## monoclinic VS₄ (vanadium sulfide) (space group C2/c)
r2SCAN+rVV10 results
theoretical density: 2.71 g/cm³
E_compound − E_competing phases: 22 meV per atom
cohesive energy: 4.09 eV/atom
measured: VS4 (patronite, C2/c): density 2.83 g/cm³ (calculated from X-ray cell)

## La2TiVO6 (space group P21/c)
r2SCAN+U results
calculated bandgap: 1.03 eV

## rhombohedral TlYO₃ (thallium yttrium oxide) (space group R3̄)
r²SCAN results
calculated bandgap: 2.03 eV

## cubic MoSBr (space group F4̄3m)
HSE06 results
calculated bandgap: 1.87 eV

## Pd2ClF3 (space group Pmn21)
r2SCANh results
calculated bandgap: 2.16 eV

## monoclinic Cu₂O₂HF (space group Cc)
r²SCAN results
net spin moment: 0.00 Bohr magnetons per atom

## rhombohedral Fe₇O₉F₃ (space group R3)
r2SCAN+U results
maximum local magnetic moment: 4.00 μ_B
spontaneous magnetization: 0.29 T
energy of the lowest non-ferromagnetic order relative to the ferromagnetic state: -231.1 meV per magnetic atom

## SrFeOSe (space group P63mc)
r2SCAN+rVV10 results
atomic volume: 20.2 Å³/atom

## triclinic Mn₂Fe₆O₁₁ (manganese iron oxide) (space group P1)
r2SCAN+rVV10 results
atomic volume: 10.4 Å³/atom

## Na3CaCl3 (space group Pm-3m)
r2SCAN+rVV10 results
formation enthalpy: -1.61 eV/atom

## tetragonal Mg₂Pd₄AlSb (magnesium palladium aluminum antimonide) (space group P4/mmm)
r²SCAN results
net spin moment: 0.00 Bohr magnetons per atom

## Y2IrGe6 (space group Amm2)
r²SCAN results
calculated bandgap: 0.00 eV

## orthorhombic YCuMgS₃ (yttrium copper magnesium sulfide) (space group Cmcm)
HSE06 results
calculated direct gap Eg^dir: 2.29 eV

## Co2(PO4)F (space group I41/amd)
r²SCAN results
maximum local magnetic moment: 2.58 μ_B
spontaneous magnetization: 0.00 T
energy of the lowest non-ferromagnetic order relative to the ferromagnetic state: -20 meV per magnetic atom

## tetragonal NaLiAg₂S₂ (sodium lithium silver sulfide) (space group P4̄m2)
HSE06 results
formation enthalpy: -0.71 eV/atom

## rhombohedral K-Pt-Ga compound KPtGa₂ (space group R3̄m)
r²SCAN results
formation enthalpy: -0.51 eV/atom

## orthorhombic BeCN₂ (space group Fdd2)
r²SCAN results
atomic volume: 9.5 Å³/atom

## tetragonal Hf-Ni-Pd compound Hf₄NiPd (space group P4/nbm)
PBE results
theoretical density: 12.84 g/cm³
cohesive energy: 6.08 eV/atom
density of states at the Fermi level: 0.94 per eV per atom

## trigonal ZrNS (space group P3̄m1)
r2SCAN+rVV10 results
atomic volume: 15.8 Å³/atom

## rhombohedral As₂Te₂Se (space group R3m)
r2SCAN+D4 results
formation enthalpy: 0.00 eV/atom

## rhombohedral LiErS₂ (lithium erbium sulfide) (space group R3̄m)
HSE06 results
remark: 4f levels left out
calculated bandgap: 2.76 eV

## Cd(NH2)I (space group Pmma)
HSE06 results
calculated bandgap: 3.38 eV

## tetragonal Bi₂LuO₄Cl (space group P4/mmm)
r2SCAN+rVV10 results
theoretical density: 8.92 g/cm³
cohesive energy: 5.08 eV/atom

## rhombohedral MgNiO₂ (magnesium nickel oxide) (space group R3̄m)
HSE06 results
spin-alignment-induced bandgap narrowing in HSE06: 0.29 eV
HSE06 band gap Eg for ferromagnetic ordering: 4.84 eV

## monoclinic Na₇Li₅O₆ (sodium lithium oxide) (space group C2)
HSE06 results
calculated direct gap Eg^dir: 4.28 eV

## Rb5Sc3Mo2S10 (space group C2/m)
HSE06 results
calculated direct gap Eg^dir: 2.40 eV

## orthorhombic Fr₂ZrAs₂ (francium zirconium arsenide) (space group Ibam)
HSE06 results
calculated direct gap Eg^dir: 1.12 eV

## cubic Cs₆TeI₂ (space group Fm3̄m)
PBE results
net spin moment: 0.00 Bohr magnetons per atom

## orthorhombic VMn₆Ge₆ (vanadium manganese germanide) (space group Immm)
r²SCAN results
maximum local magnetic moment: 2.52 μ_B
spontaneous magnetization: 0.70 T
absolute value of the spin polarization at EF: 33 %
energy of the lowest non-ferromagnetic order relative to the ferromagnetic state: -29 meV per magnetic atom

## orthorhombic SrB₄O₇ (space group Fmm2)
r²SCAN results
theoretical density: 4.05 g/cm³
E_compound − E_competing phases: 70 meV per atom
cohesive energy: 6.62 eV/atom
measured: SrB4O7 (orthorhombic, Pmn21): density 4.01 g/cm³ (single crystal)

## FeSi-type TcSi
r²SCAN results
formation enthalpy: -0.52 eV/atom

## Nb3Ni4Sb4 (space group P-43m)
r²SCAN results
formation enthalpy: -0.24 eV/atom